ordered BeSiP₁.₅Sb₀.₅ (C2, no. 5) by SCAN+rVV10 → harmonic average of the effective mass of holes over crystal directions 0.296 m₀